[r2SCAN+D3(BJ)] Hf₂VSnS₈ (P2/m, monoclinic), 2D form, 1L nanosheet: avg. NN distance rNN = 2.458 Å, thickness between the outermost atoms = 3.270 Å, a = 3.594 Å, lattice parameter b = 12.33 Å
[vdW-DF3-opt2] Y₈C₃NS₄ (R-3m, rhombohedral), Cl on the S site (site 2 of 2), 1/8 substitution (remark: doubtful: it includes the strain energy of another functional's geometry): substitution energy E_sub = 0.57 eV
[PET-OMat-S (machine-learned potential)] K₂TeBr₆ (P2₁/c, monoclinic), S on the Br site (site 2 of 3), 1/24 substitution: substitution energy E_sub = 1.83 eV
[SG4] Sr₅N₂Se₂ (C2/m, monoclinic): volume = 25.8 Å3/atom
[DFT-PBEsol] BaPtCu (P-6m2, hexagonal): average DOS within approximately ±0.4 eV of the Fermi level = 0.440 states/eV per atom
[DFT-PBEsol] Cd5S3Se2 (Immm), (100) surface, 5.8 Å film: work function φ = 5.01 eV
[r2SCAN+rVV10] KCu₂TaSe₄ (Pm, monoclinic), neutral Ar at an interstitial site, 32-atom supercell, referenced to the pure elements: energy of formation = 1.09 eV
[HSEsol] L12 TaRh₃ (Pm-3m, cubic), Mn on the Rh site, 1/24 substitution: average DOS within approximately ±0.4 eV of the Fermi level = 0.362 states/eV per atom, spin polarization around the Fermi energy = 8.31 %, net spin magnetic moment per cell = 3.145 μ_B, largest local spin magnetic moment μ_spin = 4.052 μ_B
[DFT-PBEsol] monazite-type LaAsO₄ (P2₁/c, monoclinic): formation energy per atom = -2.44 eV/atom; vs expt.: formation enthalpy = -1556.9 kJ/mol (298 K)
[DFT-HSE06] ScZrIn (P6₃/mmc, hexagonal), (10-10) face, d_slab = 8.6 Å: work function φ = 3.65 eV
[DFT-PBEsol] Cs₂YbCl₄ (I4/mmm, tetragonal), (100) face, d_slab = 5.3 Å: ionisation energy = 1.97 eV
[rMS-RPBEl] RhAuCuZn (F-43m, cubic): calculated electronic band gap = 0.00 eV
[optPBE-vdW] Cs₂CaI₄ (I4/mmm, tetragonal), (100) face, d_slab = 15.1 Å: ionisation energy = 5.58 eV
[MACE-MPA-0 (machine-learned potential)] WMo₃S₃Se₅ (Cm, monoclinic), neutral Mo vacancy (next to 4 S and 2 Se), 24-atom supercell, referenced to the pure elements (remark: doubtful: it includes the strain energy of another functional's geometry): energy of formation = 4.46 eV
[DFT-PBEsol] IrPtNi₃Al₅ (P4mm, tetragonal): volume = 12.6 Å3/atom
[HSE12+SOC] KNaHg₂Br₆ (R-3, rhombohedral), (11-20) face, d_slab = 3.6 Å: ionisation energy = 7.34 eV
[DFT-PBEsol] Rb₂NaMnH₆ (P-3m1, trigonal), (11-20) face, d_slab = 5.9 Å: surface energy γ = 0.24 J/m²
[DFT-PBEsol] Mo2CoNi2Si4 (P-3m1): formation energy per atom = -0.22 eV/atom
[DFT-HSE06] MnPt₂Se₆ (C2/m, monoclinic), 2D form, 1L nanosheet: electron affinity = 4.83 eV
[DFT-PBEsol] Ca₃Pd₂In₃Ge (P-62m, hexagonal) (remark: without LO-TO splitting): ω_max(Γ) = 196 cm-1
[DFT-HSE06] MgZnGa4O8 (R3m): calculated width of the largest electronic gap close to EF = 4.010 eV, calculated energy gap between occupied and unoccupied states = 4.010 eV; vs expt.: Zn0.5Mg0.5Ga2O4 (alloy, spinel, Fd-3m): optical gap = 4.75 eV (single crystal, 298 K, direct, from α² extrapolation, optical absorption)
[DFT-PBEsol] Ni₂AgIn (P-3m1, trigonal): formation energy per atom = 0.07 eV/atom
[AM05] K₂NaTiOF₅ (I4mm, tetragonal), (100) face, d_slab = 11.7 Å: calculated electronic band gap = 4.04 eV
[DFT-r2SCAN] ZrCuGa (Pnma), (100) surface, 9.7 Å film: avg. NN distance rNN = 2.545 Å, slab thickness d between the centres of the outermost atoms = 9.060 Å, min. internuclear distance = 2.406 Å